Simulation summary

r2SCAN+U predicts that BaCeCl<sub>5</sub> in C2/c has a bulk modulus of 39 GPa. DFT (r2SCAN) predicts that SrIn<sub>2</sub>WTe<sub>6</sub> in P-3m1 has a density of 6.40 g/cm³, an energy above competing phases of 259 meV/atom, a cohesive energy of 3.24 eV/atom and a states at Fermi level of 0.28 per eV per atom. r2SCAN+U gives Mg<sub>9</sub>V<sub>16</sub>O<sub>25</sub> in C2/m a bulk modulus of 178 GPa. r2SCANh gives Fr3(TeO3)I in P3 a volume of 40 Å³/atom. DFT (r2SCAN) gives NaGaS<sub>2</sub>(110) surface in I-42d a surface energy of 0.5 J/m2. DFT (r2SCAN) gives Y<sub>2</sub>AgIn<sub>2</sub> in C2/m a volume of 26 Å³/atom. DFT (r2SCAN) gives MgMn<sub>3</sub>Ni<sub>4</sub> in Im-3m a magnetic moment of 1.8 μB/atom. DFT (r2SCAN) gives ZrFeSn<sub>2</sub> in P4/nmm a cohesive energy of 4.42 eV/atom.